First-principles data

When a neutral In atom on Ge's site in 2×1 reconstruction of the clean Ge(001) surface (surface supercell of 1.28 nm²) is calculated with RPBE//r2SCAN+rVV10 (remark: r2SCAN+rVV10 missed its lab check; includes a rearrangement of the surface), the energy of the atom in the third layer under a dimer row relative to the ninth layer is -0.32 eV.

When a neutral S atom on Si's site in Cl-covered Si(001)-2×1 (2.36 nm² cell) is calculated with r2SCAN+rVV10 (remark: this method missed its lab check; includes a rearrangement of the surface), the energy of the atom in the third layer under a dimer row relative to the ninth layer is -0.32 eV.

We ran RPBE//r2SCAN+rVV10 on a neutral P atom on Si's site in clean Si(001)-(2×1) with its surface layer replaced by Sb (surface supercell of 2.36 nm²) (remark: r2SCAN+rVV10 missed its lab check; includes a rearrangement of the surface) and found that its energy of the atom in the third layer under a dimer row relative to the ninth layer is -0.11 eV.

We ran r2SCAN+rVV10 on a neutral Sn atom on Si's site in clean Si(001)-2×1, strained by +1.5% in its plane (2.44 nm² cell) (remark: this method missed its lab check; includes a rearrangement of the surface) and found that its energy of the atom in the third layer under a dimer row relative to the ninth layer is -0.09 eV.

When a neutral C atom on Si's site in clean Si(001)-2×1, strained by −3.0% in its plane (simulation cell of area 2.22 nm²) is calculated with RPBE//r2SCAN+rVV10 (remark: r2SCAN+rVV10 missed its lab check; includes a rearrangement of the surface), the segregation energy from the ninth atomic layer to the third atomic layer (under a dimer row) (negative if favourable) is -0.66 eV.

When a neutral As atom on Si's site in clean Si(001)-(2×1) with its surface layer replaced by Sb (surface supercell of 2.36 nm²) is calculated with RPBE//r2SCAN+rVV10 (remark: r2SCAN+rVV10 missed its lab check; includes a rearrangement of the surface), the energy of the atom in the third layer under a dimer row relative to the ninth layer is 0.02 eV.